Computed values

| Crystal | Symmetry | Case | Functional | Result |
|---|---|---|---|---|
| FePt4Pd4 intermetallic | I4/mmm | - | r2SCAN | near-Fermi-level density of states (DOS, window half-width ≈ 0.2 eV) 0.765 states/eV per atom; spin polarisation of the electronic states near the Fermi level -22.23 %; maximum atom-resolved spin moment 3.567 μB |
| Ta5Rh4Pt intermetallic | P4/mmm | (1 1 0) surface plane, slab thickness = 8.0 Å | PBEsol | near-Fermi-level density of states (DOS, window half-width ≈ 0.2 eV) 0.990 states/eV per atom |